DFT results

When ScZn$_{2}$Si (space group P4/mmm, tetragonal) is calculated with r2SCAN meta-GGA, the mean imaginary dielectric constant ε₂ due to interband transitions at wavelengths of 800 to 2500 nm is 19.